| crystal | symmetry | functional | remark | result |
|---|---|---|---|---|
| Zn8TeSe7 | F-43m | DFT-r2SCAN | signs depend on the cell's orientation | r41 2.58 pm/V |
| triclinic BaAlSi5O2N7 | P1 | DFT-r2SCAN | signs depend on the cell's orientation | r22 3.40 pm/V; r33 -2.33 pm/V; r12 -1.66 pm/V; r11 1.62 pm/V; r13 1.55 pm/V; r61 -1.16 pm/V |
| hexagonal Y2CuAuO4 | P-6m2 | DFT-r2SCAN | signs depend on the cell's orientation | r22 -0.21 pm/V |
| orthorhombic CaZnO2 | Pna21 | DFT-r2SCAN | signs depend on the cell's orientation | r33 1.19 pm/V; r13 1.08 pm/V; r23 0.49 pm/V; r51 0.43 pm/V; r42 0.22 pm/V |
| Ag2WS4 | P-42m | r2SCAN and r2SCAN+rVV10 | signs depend on the cell's orientation | r41 -0.69 pm/V; r63 -0.30 pm/V |
| MnAlSi | I4mm | DFT-r2SCAN | signs depend on the cell's orientation | r33 -1.28 pm/V; r51 0.18 pm/V; r13 0.04 pm/V |
| tetragonal Ba2HfZrN4 | P4mm | DFT-r2SCAN | signs depend on the cell's orientation | r51 1.68 pm/V; r33 -0.98 pm/V; r13 0.67 pm/V |
| monoclinic Tl4SiS4 | Cc | r2SCAN and r2SCAN+rVV10 | signs depend on the cell's orientation | r11 -12.4 pm/V; r31 -3.86 pm/V; r13 -3.82 pm/V; r51 -3.46 pm/V; r42 -2.62 pm/V; r62 1.37 pm/V |